Formula & Symmetry & Functional & Result \\
\hline
Sr2RhIrSn4 & Amm2 & r2SCAN meta-GGA & interband ε2 (0.5 eV) 37; interband ε2 (0.75 eV) 24; interband ε2 (1 eV) 25; interband ε2 (1.25 eV) 19; interband ε2 (1.5 eV) 14; interband ε2 (2 eV) 11 \\
Al$_2$USi & P4/mmm & r2SCAN meta-GGA & colour CIELAB (L*) 80; colour CIELAB (a*) -1; colour CIELAB (b*) 4; colour CIELAB (C*) 4 \\
BiCaO$_2$Cl & P2$_1$/m & r2SCAN meta-GGA & electrons per atom (filled shells, Bi 6s) 1.7; band centre from the valence band top (filled shells, Bi 6s) -7.98 eV; electrons per atom (filled shells, Bi 6p) 1.5; band centre from the valence band top (filled shells, Bi 6p) -2.88 eV; electrons per atom (filled shells, O 2p) 5.1; band centre from the valence band top (filled shells, O 2p) -1.81 eV \\
K3NaS2 & Ibam & r2SCAN+rVV10 & distance to the next valence band 0.00 eV \\
Sc$_7$CCl$_{12}$ & R3 & r2SCAN meta-GGA & calculated whole band gap of the insulating spin 0.42 eV \\
SnCu$_2$Y$_5$ & I4/mcm & r2SCAN meta-GGA & states at Fermi level with spin-orbit coupling 0.90 per eV per atom \\
Ir$_3$NaB$_2$ & P6/mmm & r2SCAN meta-GGA & permittivity at 633 nm (ε1) -0.96; permittivity at 633 nm (ε2) 6.2 \\
Sc3PdPt2 & P4/mmm & r2SCAN meta-GGA & permittivity at 633 nm (ε1) -5.5; permittivity at 633 nm (ε2) 6.3 \\
CeRb$_2$Br$_4$F$_2$ & C2/m & r2SCAN+rVV10 & hole mass (at 22° from [101]) 0.76 m_e; hole mass (at 17° from [10−1]) 7.4 m_e; hole mass (along b) 9.3 m_e \\
C$_{11}$H$_{16}$N$_2$O$_6$Zn & P1 & r2SCAN+rVV10 & bulk over shear modulus 2.73; longitudinal sound speed 4.82 km/s; transverse sound speed 2.39 km/s; mean sound speed 2.68 km/s; Debye temperature 390 K; minimum lattice thermal conductivity 1.3 W/(m K) \\
Cu$_2$P$_3$O$_{10}$ & P2$_1$/m & HSE06 hybrid DFT & calculated least direct gap 0.19 eV \\
InNa$_5$O$_4$ & Pmmn & r2SCAN meta-GGA & electron density of states mass 0.38 m_e; effective density of conduction states at 300 K 5.8e+18 per cm³; distance to the next conduction band 2.54 eV; hole mass 8.4 m_e; hole density of states mass 16 m_e; effective density of valence states at 300 K 1.5e+21 per cm³ \\
La5AuSn2 & Pbam & r2SCAN meta-GGA & permittivity at 633 nm (ε1) -1.1; permittivity at 633 nm (ε2) 16 \\
PtMoV$_2$ & P4/mmm & r2SCAN meta-GGA & wavelength (dip in reflectance) 460 nm; reflectance (dip in reflectance) 56 % \\
Ga$_3$PtScY$_2$Ge$_2$ & Amm2 & r2SCAN meta-GGA & resistivity times mean free path along worst axis 22.6 ×10⁻¹⁶ Ω m² \\
Ga$_7$Ag$_2$Pd$_2$ & C2/m & r2SCAN meta-GGA & nearest neighbours (Pd–Ga) 2.49 Å; nearest neighbours (Ag–Ga) 2.77 Å \\